Computed values

- Tm13In2 (C2/m): r2SCAN crystal density 9.36 g/cm^3, E_compound − E_competing phases 45 meV atom⁻¹, density of states at the Fermi level 0.95 per eV per atom
- double perovskite Sr2CdWO6 (P2_1/c): HSE06 calculated minimum direct energy gap 4.84 eV, calculated E_g (with SOC) 4.62 eV, crystal density 6.91 g/cm^3, E_compound − E_competing phases -18 meV atom⁻¹
- Sr5Sn2Bi (I4/mcm): PBEsol bulk modulus 29 GPa
- Er4PdTe3 (Cmmm): r2SCAN+rVV10 crystal density 8.86 g/cm^3, E_compound − E_competing phases 47 meV atom⁻¹, density of states at the Fermi level 0.48 per eV per atom
- MgGeP2 (I-42d): DD-RSH-CAM calculated E_g (DD-RSH-CAM) 2.23 eV [observed: MgGeP2 (sphalerite, F-43m): band gap = 2.0 eV]
- Y6SbSe4 (Cmcm): r2SCAN+rVV10 volume 25 Å3/atom
- MgZn2Te3 (Cc), interstitial F: r2SCAN+rVV10 (remark: may include the filling of a band) binding energy of a single interstitial F atom 3.05 eV
- Y3Ni6Si5 (Immm): r2SCAN G-modulus 61 GPa, modulus of elasticity 160 GPa